DFT results

DFT-r2SCAN predicts that a freestanding (010) thin film (t = 0.62 nm) of TiSi2 (space group Fddd, No. 70) (a < b < c, 9 atomic layers thick, both surfaces Si-terminated and cut 0.72 Å above the next Ti layer, ordered O adlayer of 4.9 atoms/nm² on the top surface, transport along [10-1] at 300 K) (remark: not checked against measurements; very sensitive to the Fermi level) has a ballistic conductance per unit width at E − EF = -0.2 eV of 1.44 G₀/nm, a ballistic conductance per unit width at E − EF = -0.1 eV of 1.01 G₀/nm, a ballistic conductance per unit width at E − EF = +0.1 eV of 2.30 G₀/nm and a ballistic conductance per unit width at E − EF = +0.2 eV of 2.81 G₀/nm.
PBE0-D3(BJ)/SMD//B3LYP-D4 gives Si-N bond breaking by H3PO4 + H3O⁺ (aqueous, SiO_xN_y cluster model Si(OSiH3)3-NHSiH3) (associative reaction path, 1 M etchant as a preformed complex, 3 added explicit waters) (remark: this method missed its lab check; ωB97M-V's Si-N barriers are far below those from measured etch rates) an activation free energy at 25 °C (largest rise from the reactants or any earlier minimum) of 43.7 kJ mol⁻¹ and a log10 of the pseudo-first-order Eyring rate constant per bond in s⁻¹ at 25 °C and 1 mol/L preassociated etchant of 5.1.
TASK on r²SCAN geometries gives Zn2SnO4 (P4122), with 6.25% of O replaced by Cl (3.1 × 10^21 cm^-3) (periodic array of neutral dopants, site beside 3 Zn and 1 Sn, at the undoped r2SCAN lattice, no spin-orbit coupling) (remark: not checked against measurements) a shift on doping of the fourth-lowest level into which the valence band edge splits of -0.109 eV, a spectral weight of the fourth-lowest level into which the valence band edge splits of 27 %, a shift on doping of the fifth-lowest level into which the valence band edge splits of 0.038 eV and a spectral weight of the fifth-lowest level into which the valence band edge splits of 31 %.
r²SCAN with semicore states predicts that an In atom (bonded to 5 O at 2.10 to 2.18 Å) in In-Ga-Zn oxide (amorphous, 2:1:1 metal atomic ratio) (melt-quench model no. 8, without defects) (remark: such values missed their lab check, which had only other elements; a learned potential made the glass) has a ¹¹⁵In quadrupolar coupling constant C_Q of 241 MHz.
PBEsol on HSE06 geometries predicts that a pair made of zirconium incorporated on the aluminum sublattice and titanium incorporated on the aluminum sublattice in wurtzite AlN (charge -1, spin 1/2, about Cs symmetry, nucleus: N with 2 Al at 1.80 Å, 1 Ti at 2.05 Å and 1 Zr at 2.09 Å, 2.09 Å from the atom with the most spin) (remark: the ground state is unsure) has a ¹⁴N isotropic hyperfine coupling constant of -1.89 MHz, an axial part b of the ¹⁴N hyperfine interaction (A∥ = a_iso + 2b) of 1.09 MHz, a ¹⁴N quadrupole coupling constant e²qQ/h of -0.92 MHz and a local spin population from Voronoi analysis of 0.036 electrons.
r²SCAN+rVV10 gives the reaction Mg-O-H* + SiH3(NiPr2) → Mg-O-SiH3* + HNiPr2 (next cycle's ligand exchange; following O-H* + MgCp2 → O-Mg(C5H5)* + CpH and then O-Mg(C5H5)* + H2O → O-Mg(OH)* + CpH; the grafted Mg is bonded to two O and one OH of the surface) on low-cristobalite SiO2(101) carrying 4.9 single (Q³) SiOH groups per 100 Å² (in-plane supercell area of 1.63 nm²) (remark: the reference surface relaxed to a lower form; the starting fragment isn't quite the equation's; the surface rearranged as it relaxed) a final length of the Si-O bond formed in the reaction of 1.68 Å.
r²SCAN+rVV10 gives the etch step F2(g) → F (on the site's neighbour Si) + F (on the site's neighbour Si), with the surface's Si-Si and Si-Si parted (the first reaction of F2 near the C-Si back bond of (*Si)2(*SiH)CH; C in place of the reacting Si atom) on Si(100)-(2×1), with one H on each dimer atom (1.18 nm² cell) (remark: this method missed its lab check on barriers; another bond may react more easily; no saddle was found) an activation energy Ea referenced to the path's starting point of 0.00 eV.
r²SCAN+rVV10 gives a 2-atom Au cluster on the hydroxylated m-HfO2 (-111) surface, with terminal and bridging OH coverages of 2.3 and 2.3 nm⁻² (non-reacted adsorption configuration) (remark: this method missed its lab check) an energy difference between heaped or upright and flat-lying structures (former minus latter) of 0.68 eV.
DFT-r2SCAN predicts that an O atom (bonded to 2 In and 2 Ga; 2.73 Å from the defect) at an O vacancy holding one H (charge +1; as H on metal; the missing O was bonded to 1 In and 2 Ga; nearest metals Ga at 1.6 Å, Ga at 2.8 Å, In at 2.8 Å, In at 2.9 Å and Zn at 3.2 Å) in amorphous In-Ga-Zn oxide (In:Ga:Zn = 1:2:1) (remark: such values missed their lab check; a learned potential made the glass) has a ¹⁷O QCC (C_Q) of 3.50 MHz and a quadrupole asymmetry parameter η of 0.58.
DFT-HSE06 gives interstitial O near the interface of monoclinic HfO2(001) on amorphous SiO2 (0.3 Å into the monoclinic HfO2 from interface 2, bonded to 2 Si at charge +2, bonded to 2 Si at charge -2) (remark: one site in one model; the defect moves or rebonds away from this site; its depth differs with its charge; this method missed its lab check; includes rebonding) an optical level for charge +1 to 0, above the valence-band maximum of monoclinic HfO2 of 3.35 eV, a reorganization energy in the final charge state, q = +1 → 0 of 1.88 eV and a ΔQ = (Σ mi ΔR_i²)^½ between charge states +1 and 0 of 6.6 amu^½ Å.
HSE06 (partly with r²SCAN force constants) + T-matrix and Boltzmann transport gives niobium incorporated on the silicon sublattice in 4H-SiC (4H, Si(k) site, neutral charge state, 1 unpaired electron, defect concentration 1 × 10²⁰ cm⁻³, directionally averaged) (remark: the same calculation in r2SCAN missed its lab check; leaves out scattering by the defect's spin or reorientation; rough, as its electronic state depends on the k-points; the force constants are rough) a lattice thermal conductivity at room temperature with defect scattering from the mass difference only of 206 W/m·K and a LTC at room temperature with the defect modelled solely by changes in interatomic force constants of 177 W/m·K.
RPBE at r²SCAN's lattice predicts that a pair made of titanium incorporated on the magnesium sublattice and boron incorporated on the magnesium sublattice in MgO (space group Fm-3m, No. 225) (charge +3, Cs symmetry, local vibrational mode: the highest of 4) (remark: its lab check passed, but had no case like this) has a vibrational frequency in the harmonic approximation of 1141 1/cm.
rev-vdW-DF2//r²SCAN+rVV10 predicts that the ligand transfer F* + TiCl4 → Cl* + TiFCl3, which hands Cl to a top Zr atom (originally bonded to 5 F and 3 O; already with 1 Cl in place of as many F) on fluorine-terminated m-ZrO2(-111) with a F surface density of 18.0 nm⁻² (surface area of 1.33 nm² per cell) (remark: not checked against measurements; the starting surface has a lower form; the surface is metastable, as it has a lower form) has a relative energy of the most stable bound configuration found, referenced to the separated reactants of -0.74 eV.
HISS gives a-SnO2:H_i (sample of 18 electron-trapping sites, Fermi energy at the conduction band edge) (remark: a learned potential made the glass; not checked against measurements) a percentage of sites whose stable charge state is +1 of 100 %.
DFT-HSE06 predicts that germanium incorporated on the tellurium sublattice in BiSbTe3 (space group P2/m, No. 10) (ordered-alloy host, defect on the 2n Wyckoff position with 1 Sb and 2 Bi neighbours (mean distance 3.04 Å)) has a dNN(Ge–Te) at q = 0 of 2.75 Å, a distance of the Ge atom from the lattice site, charge 0 of 0.31 Å, a dNN(Ge–Sb) at q = -2 of 2.78 Å and a distance of the Ge atom from the lattice site, charge -2 of 0.26 Å.
rev-vdW-DF2//r²SCAN+rVV10 gives the etch reaction AgCl(s) + HI(g) → AgI(g) + HCl(g) of solid AgCl (space group Fm-3m) (remark: only r2SCAN+rVV10 has a lab check's verdict) an energy change of the overall reaction per etched atom of 1.46 eV.